DFT results

[rSCAN] CsYCdTe2Se (Cmcm) (remark: doubtful: it includes the strain energy of another functional's geometry): mixing enthalpy with respect to Cmcm CsYCdSe3 and Cmcm CsYCdTe3 = 2.455 meV atom⁻¹
[LDA] HfNCl, Nb substituting for Hf in a sheet, 1 in 8 (remark: doubtful): total spin moment ms of the cell = 0.001 μ_B, maximum local spin moment = 0.000 μ_B
[r²SCAN] In2Al3As2P3 (Cm) (remark: doubtful: it includes the strain energy of another functional's geometry): mixing enthalpy with respect to Imm2 In2Al3P5 and Imm2 In2Al3As5 = 3.514 meV atom⁻¹
[r²SCAN] Ba3Zr2O7 (I4/mmm), v_O (q = 0) center (site 3 of 3), 24-atom cell: average outward displacement of the defect's nearest neighbors = 0.098 angstrom, largest displacement magnitude among host-lattice atoms = 0.098 angstrom
[PBEsol] Ge3Si3N8 (P-6), v_N (q = 0) center (next to 2 Ge and 1 Si), 28-atom cell: calculated maximum gap around the Fermi energy = 0.811 eV, calculated energy separation between the highest filled and lowest empty states = 0.000 eV
[LDA] TiVO4 (Cmmm), neutral Ti vacancy, under +1% of biaxial strain in the (001) plane ({001} on the underlying tetragonal axes), 24-atom cell, from the pure elements (remark: doubtful: it includes the strain energy of another functional's geometry): formation enthalpy = 8.52 eV
[PET-MAD-S 1.6 (machine-learned potential)] TaC (P63mc), P substituting for Ta (site 2 of 2), 1 in 16: ΔE_sub = 2.20 eV
[SevenNet-0 (machine-learned potential)] CsBiF6 (11-20) surface (R-3), 12.4 Å film: surface energy σ = 0.05 J/m²
[MS2] ScAlN2 (R-3m): calculated Eg^dir = 2.968 eV
[r2SCAN+D3(BJ)] In3GaSe3S (P3m1), Hg_Ga center, 1 in 4 (remark: doubtful: it includes the strain energy of another functional's geometry): ΔE_sub = 1.29 eV
[PBE+D3(BJ)] WReSe4 (P-1), two-dimensional structure, 1 layer: mean nearest-neighbour (NN) spacing = 2.520 angstrom, z_max − z_min of the atomic positions = 3.824 angstrom, a-axis lattice constant = 6.604 angstrom, lattice parameter b = 6.700 angstrom
[PET-OMAD-S (machine-learned potential)] NbInN2 (P4/mmm) (remark: doubtful: the cell and its end members may not have kept one structure): mixing enthalpy with respect to Fm-3m InN and Fm-3m NbN = 269.2 meV atom⁻¹
[PBEsol] HfTiSi (Cmcm): volume = 16.7 A^3/atom
[WC] Li2TaNbO6 (R-3): hole effective mass (harmonic mean over directions) = 1.797 mₑ
[PBEsol] IrGa3 (100) surface (P42/mnm), 16.2 Å film: DOS near EF (about ±0.2 eV) = 0.328 states/eV per atom
[LDA] Lu2AlGaB8 (Amm2) (remark: doubtful: it includes the strain energy of another functional's geometry): formation energy = -0.42 eV/atom